At the r2SCAN level, ErPtSn [P-62m, #189] shows a Sn 5p orbital occupancy per atom of 2.9 and an occupied Sn 5p band center relative to the Fermi level of -3.36 eV. According to r2SCAN+U, FePaV2O6 [P1, #1] has a net spin moment of 0.00 μB/atom. According to r2SCAN+U, BaCeI2Br2 [C2/c, #15] has a size of the spin moment per cerium atom with spin-orbit interaction included of 1.34 μ_B. At the r2SCAN+rVV10 level, Cs6PbSe4 [P63mc, #186] shows an average Bader charge of Cs of 0.75 e, an average Bader charge of Pb of 0.73 e and an average Bader charge of Se of -1.30 e.